tetragonal IrPt4 in I4/m by r2SCAN → lowest optical phonon at the zone centre (negative if imaginary) 98.03 cm⁻¹